Within r2SCAN with spin–orbit coupling, the Fe-Pt compound Fe5Pt [P4/mmm] is found to have an upper bound on (BH)_max of 1027 kJ/m³.
Within r2SCAN with spin–orbit coupling, FeNi6Rh2 [C2/m] is found to have an orbital contribution to the Fe magnetic moment with spins oriented along [0.72 0 1] of 0.058 Bohr magnetons, an orbital contribution to the Rh magnetic moment with spins oriented along [0.72 0 1] of 0.052 Bohr magnetons, a Fe orbital magnetic moment (spin quantization axis along b) of 0.054 Bohr magnetons and a Rh orbital magnetic moment (spin quantization axis along b) of 0.049 Bohr magnetons.
Within r2SCAN meta-GGA, the Mg-Pt compound MgPt [P4/mmm] is found to have a principal EFG component V_zz at the Pt site of -10.0 ×10²¹ V/m² and an EFG asymmetry parameter η at the Pt site of 0.00.
A W atom occupying a Nb lattice site (WNb) in Ba2GaNbO6 (barium gallium niobium oxide) [Fm-3m] (in the growth that favours it most) was studied in r2SCAN with HSE06 band edges, where its formation energy at the VBM for charge state +1 equals -3.05 eV, its formation energy at the VBM for charge state 0 equals 0.93 eV, its formation energy at the VBM for charge state -1 equals 5.26 eV and its formation energy at the VBM for charge state -2 equals 9.83 eV.
Within r2SCAN+rVV10 shifted to the HSE06 gap, Ir2S2BrCl [Pmm2] is found to have a lowest photon energy with direct absorption coefficient α_dir ≥ 10 μm⁻¹ of 1.58 eV and a direct contribution to the absorption coefficient at 589 nm of 29 per μm.
Ge(100) [Fd-3m]/Pb2ZrTiO6(110) [I4mm] [perovskite (100)] was studied in r2SCAN+rVV10 with HSE06 band edges (remark: this method missed its lab check), where its conduction band offset of the film with respect to the substrate equals 0.50 eV.
The 193Ir Mössbauer resonance in Ca-Ir-In compound CaIrIn5 [P4/mmm] was studied in r2SCAN meta-GGA, where its ΔE_Q(Ir) equals 0.35 mm/s, its principal EFG component V_zz at the Ir site equals 2.24 ×10²¹ V/m² and its EFG asymmetry parameter η at the Ir site equals 0.00.
Within r2SCAN with HSE06 band edges, a Eu atom occupying a Ba lattice site (EuBa) in double perovskite Ba2ZnMoO6 (in the growth that favours it most) (remark: further charges may be stable) is found to have an E_form (E_F at midgap) of 0.39 eV.